Bi2Sb2SeS2Te3, 2D form by HSEsol => conduction band minimum below the vacuum level 4.82 eV
Hf3TiN4 in Pm-3m, no. 221, -1% isotropic strain within the (111) plane by GGA-PBEsol => volume 10.8 Å3/atom
MnTe in P63/mmc, no. 194, +3% isotropic strain within the (11-20) plane by GGA-PBE (remark: doubtful) => density of states within about 0.2 eV of the Fermi energy 0.238 states/eV per atom
Zn6SSe5 in P3m1, no. 156 by LDA => volume 21.1 Å3/atom